threefold-coordinated oxygen vacancy adjacent to Ti in HfO2 at Δμ(O) = −3 eV | VASP (PBEsol, Makov-Payne) | defect relaxation energy for the first captured electron 0.955 eV | vertical excitation energy of the first trapped electron to the conduction band edge 2.40 eV | BE 0.485 eV